Computed values

single Co adatom on the Cu(100) surface alloy with 25 at.% W in the outermost layer by transition-state theory on RPBE with PBEsol's prefactor (remark: not checked against measurements; the adatom is metastable, as it's lower once it enters or rearranges the surface; the adatom is partly embedded, or the surface buckles under it; the added element's arrangement is assumed; the prefactor is assumed, and may be tenfold off) -> per-path rate constant for adatom exchange with a surface atom at 25 °C 290 s⁻¹, per-path rate constant for adatom exchange with a surface atom at 100 °C 32000 s⁻¹, per-path rate constant for adatom exchange with a surface atom at 250 °C 6.7e+06 s⁻¹, per-path rate constant for adatom exchange with a surface atom at 400 °C 1.3e+08 s⁻¹
β-ZrF4(100), ligand transfer F* + Al(CH3)3 → CH3* + AlF(CH3)2, which hands CH3 to a top Zr atom (originally bonded to 6 F), 1.54 nm² cell by rev-vdW-DF2//r2SCAN+rVV10 (remark: not checked against measurements) -> lowest bound-state energy found, referenced to the separated reactants -1.43 eV, reaction energy from the most stable bound state found to the separated products 1.72 eV
clean (111) surface of iridium, C atom (bonded to 3 H and B, and to Ir of the surface; one of 3 alike) of intact adsorbed BMe3, adsorption density 0.98 nm⁻² by r2SCAN ΔSCF on r2SCAN+rVV10 geometries (remark: its lab check passed, but had no case like this; at best metastable, as a reacted form is lower) -> C 1s binding energy (referenced to the Fermi level, calibrated to one measured line) 283.64 eV
clean (0001) surface of ruthenium, band of the Si-F stretch of F bonded to Si (mixed with the Si-F stretch of F bonded to Ru and Si; the lower in wavenumber of 2 such; one mode per cell) at the reacting site before the step F* + SiF3* → SiF4 (earlier: SiF4 dissociates at its bond to F), cell covering 1.0 square nanometres by rev-vdW-DF2 (remark: such values missed their lab check in r2SCAN+rVV10) -> band position (harmonic approximation) 741 1/cm
amorphous indium-zinc oxide (2:1 In:Zn), O atom (neighbours In at 2.02 Å (which has 4 O), In at 2.08 Å (5 O), In at 2.32 Å (6 O), In at 2.44 Å (6 O); 2.48 Å from the defect) at an O vacancy (charge +2; the missing O was bonded to 3 In; nearest metals In at 2.3 Å, In at 2.3 Å, In at 2.4 Å, Zn at 3.1 Å and In at 3.6 Å) by r2SCAN with a full core hole (remark: such values missed their lab check; a learned potential made the glass) -> defect-induced shift of the same atom's O K-edge onset -1.20 eV, E_centroid(with defect) − E_centroid(without defect) for the same atom's O K-edge absorption -0.34 eV
the reaction HN(CH3)2* → N(CH3)2* + H* on Al-terminated Ni2Al3(10-11) by harmonic transition-state theory on RPBE//rev-vdW-DF2 -> base-10 logarithm of the forward reaction rate constant in s⁻¹ at 200 °C 6.6, base-10 logarithm of the forward reaction rate constant in s⁻¹ at 300 °C 7.8, base-10 logarithm of the forward reaction rate constant in s⁻¹ at 400 °C 8.6, log10 of the reverse reaction rate per site in s⁻¹ at unit coverages and 300 °C 1.6, log10 of the reaction probability per incident gas molecule at 300 °C -4.1
SnO2 (P42/mnm), rutile-type structure, in tension along [110], other stresses relaxed by RPBE (remark: the same calculation in r2SCAN missed its lab check; in r2SCAN an instability sets in before the peak) -> ideal tensile strength (ITS, first local maximum in true stress) 17.8 GPa
GaSb (F-43m), recoiling Sb atom, bonded to 4 Ga, 144-atom cell at 0 K, kicked along [0.32 -0.48 1], 26° from pointing at a bonded neighbour, on a line that passes 1.2 Å from the Ga atom 2.4 Å ahead by r2SCAN molecular dynamics (remark: not checked against measurements) -> displacement threshold energy E_d for creating a stable defect of any kind 11.4 eV, minimum recoil energy to create a vacancy–interstitial pair of either the recoiling atom or another atom 11.4 eV
SiCl3CH3 adsorbed on Mo/Si-terminated tetragonal MoSi2(110) by detailed balance with unit sticking on optB88-vdW//rev-vdW-DF2 (remark: the same calculation in rev-vdW-DF2 missed its lab check on binding energies) -> log10 of the desorption rate constant in s⁻¹ at 200 °C -1.1, log10 of the desorption rate constant in s⁻¹ at 300 °C 2.0, log10 of the desorption rate constant in s⁻¹ at 400 °C 4.1
otherwise H-terminated Ge(110), band of the Ge-H stretch of GeH bonded to three Ge (2 modes per cell) at the reacting site after the step B2H6(g) → BH3* + BH3(g) (at two bonded surface atoms (bare Ge and bare Ge)), cell covering 1.4 square nanometres by rev-vdW-DF2 (remark: not checked against measurements; the product may have lower forms) -> absolute IR intensity A per cell (E-field perpendicular to the surface) 20 km/mol
otherwise H-covered AlN(0001), reaction OH* + H* → H2O(g) (recombinative desorption) at two neighbouring top atoms (Al-OH and Al-H), H on three top atoms in four, 1.00 nm² cell by ωB97M-V//r2SCAN+rVV10 (remark: not checked against measurements) -> reaction energy to the separated products 4.32 eV, reaction energy ΔE before by-product desorption, products adsorbed 2.54 eV, energy needed to release the adsorbed product into the gas phase 1.77 eV
a-SiO2 (4.1 OH/nm²), band of the antisymmetric Si-C stretch of CH3 bonded to Si (mixed with the skeletal bend at Si bonded to two C and two O; rock of CH3 bonded to Si; one mode per cell) at the reacting site after the step O-H* + O-SiMe2(NMe2)* → (O)2SiMe2* + HNMe2 (earlier: SiMe2(NMe2)2 binds at O-H and loses NMe2 as HNMe2), cell covering 1.5 square nanometres by r2SCAN+rVV10 (remark: one small patch, and a learned potential made the glass; the product may have lower forms) -> fraction of the band's vibrational character from the assigned motion 50 %
gaseous Ta(NtBu)(NEt2)2, name: (tert-butylimido)bis(diethylamido)tantalum by G0W0@ωB97X-D3(BJ)//ωB97X-D3(BJ) (remark: not checked against measurements) -> binding energy of occupied level 25 counted down from the HOMO, degenerate levels counted once 20.7 eV, binding energy of occupied level 26 counted down from the HOMO, degenerate levels counted once 21.8 eV, binding energy of occupied level 27 counted down from the HOMO, degenerate levels counted once 22.0 eV, binding energy of occupied level 28 counted down from the HOMO, degenerate levels counted once 22.8 eV, binding energy of occupied level 29 counted down from the HOMO, degenerate levels counted once 24.3 eV, binding energy of occupied level 30 counted down from the HOMO, degenerate levels counted once 25.8 eV
baddeleyite-type HfO2, (In_{Hf}–Cu_{i}) defect complex, energetically preferred configuration in each charge state by r2SCAN meta-GGA (remark: not checked against measurements) -> trap level E_t − E_v (0/+1) 2.09 eV, pressure coefficient of the energy separation from the VBM up to the (+1/0) level -5 meV/GPa, shift per unit pressure of the (+1/0) trap depth measured from the conduction band edge, E_C − E_T 10 meV/GPa
HfSiO4 glass, reaction Hf-O + CH3OH → Hf-OCH3 + H-O of one molecule with one Hf-O bond, via the lowest-energy TS located among the bonds studied by PBE0-D3(BJ) on r2SCAN+rVV10 geometries (remark: barely checked against measurements; a learned potential made the glass; probably about 0.2 eV too low, to judge by coupled cluster on molecules; the search is unsure in glasses with a metal; includes the molecule's move from another atom, where it may react more easily) -> activation barrier ΔE‡ referenced to the molecule's most stable precursor state at the bond 0.41 eV
amorphous oxide with a metal composition of In:Ga:Zn = 2:1:2, O atom (bonded to 1 In, 1 Ga and 1 Zn at 1.86 to 2.08 Å), defect-free quenched configuration #5 by r2SCAN with semicore states (remark: such values missed their lab check; a learned potential made the glass) -> ¹⁷O quadrupolar coupling constant C_Q 5.82 MHz
aluminum-doped HfO2, antipolar orthorhombic phase (Pbca), 12.5% of cation sites doped, 3.12% of oxygen sites vacant as compensation, on a (001) polar-phase template at -2% epitaxial strain, in its own energetically favored orientation, one Hf28Al4O62 quasirandom configuration by r2SCAN meta-GGA (remark: not checked against measurements; a more distorted form of the stress-free polar phase is lower) -> ΔE relative to the polar Pca2_1 film -15.4 meV per formula unit
otherwise hydrogen-covered diamond (110) surface, reaction PH2* → PH* + H* (decomposition of an adsorbed fragment; the group's H moves to a surface C atom that is bonded to its site) at two bonded surface atoms (C-PH2 and bare C), calculated in a cell of 1.07 square nanometers by r2SCAN+rVV10 (remark: this method missed its lab check on barriers) -> activation energy 0.74 eV, reverse barrier 1.39 eV
amorphous oxide with a metal composition of In:Ga:Zn = 1:3:2, O atom (bonded to 1 In, 1 Ga and 1 Zn at 1.84 to 2.12 Å), defect-free quenched configuration #8 by LAK on r2SCAN geometries (remark: such values missed their lab check; a learned potential made the glass) -> ¹⁷O quadrupolar coupling constant C_Q 3.46 MHz
BN (F-43m), Ni migration by the interstitial mechanism, path: the lowest for long-range travel, charge 0 by r2SCAN meta-GGA (remark: not checked against measurements) -> ΔP_min, lowest principal value of the transition-state elastic dipole tensor less the orientational average of the ground-state one (P > 0 for expansion) -15.4 eV, middle eigenvalue of ΔP = P_saddle − ⟨P_ground state⟩, with ⟨ ⟩ the average over orientations (positive for lattice expansion) -6.2 eV, max. principal value of the migration dipole tensor, transition state minus orientational average of the ground state (> 0 for expansion) 20.5 eV
amorphous InGaZnO4 with 6.9 OH per nm², band of the scissor of SiH2 bonded to two O (mixed with the bend of OH bonded to Ga and In; one mode per cell) at the reacting site after the step O-SiH2(NEt2)* + H2O → O-SiH2(OH)* + HNEt2 (earlier: SiH2(NEt2)2 binds at O-H and loses NEt2 as HNEt2), 1.2 nm² cell by rev-vdW-DF2 (remark: such values missed their lab check in r2SCAN+rVV10; one small patch, and a learned potential made the glass; the product may have lower forms) -> band position (harmonic approximation) 996 1/cm
gas-phase protolysis Co(tmeda)Cl2 + (CH3)3CNH2 → Co((CH3)3CNH)(tmeda)Cl + HCl, tmeda: tetramethylethylenediamine by ωB97X-D3(BJ) -> r_Co–N (new bond in product 1) 1.87 angstrom, Mayer bond order of the first product's new cobalt–nitrogen bond 0.88, Hirshfeld partial charge on the Co atom of the first product 0.24 e, new H–Cl bond length in the second product 1.28 angstrom, Mayer's bond order for the new hydrogen-chlorine bond in the second-listed product 0.99
structurally distorted (100)-oriented cubic TaN with a bare surface, surface N atom (bonded to 4 Ta, and to Zr of the adsorbate; 0.2 Å above the adsorbate-free surface's top heavy atom) beside intact adsorbed Zr(NEtMe)4, adsorption density 0.65 nm⁻² by r2SCAN ΔSCF on r2SCAN+rVV10 geometries (remark: its lab check passed, but had no case like this; the thin slab distorts; the surface is metastable, as it has a lower form; the slab is probably too thin, so it may be 0.4 eV off) -> N 1s binding energy (referenced to the Fermi level, calibrated to one measured line) 397.73 eV, ΔE_B(N 1s) relative to the substrate line -0.69 eV, initial-state N 1s chemical shift referenced to the substrate signal -0.75 eV, ΔBE_final(N 1s) vs. substrate peak 0.06 eV
GeSe2 glass, reaction Ge-Se + H2S → Ge-SH + H-Se of one molecule with one Ge-Se bond, single 2.4 Å bond picked for low TS energy, attacked Ge 4-fold coordinated by Se, leaving Se 2-fold coordinated by Ge, bond angle at that Se 81° by PBE0-D3(BJ) on r2SCAN+rVV10 geometries (remark: not checked against measurements; a learned potential made the glass) -> ΔE(free molecule + empty glass → pre-reaction complex) -0.51 eV